Simulation summary

Within DFT (r2SCAN), mercury dissolved at low concentration in W is found to have a solution energy of Hg on the W site of 3.04 eV, a solution energy of Hg on the W site at saturation of 3.04 eV, a relaxation volume of Hg on the W site of 3.4 Å³ and a solute–vacancy binding energy of Hg substituting for W of 0.98 eV.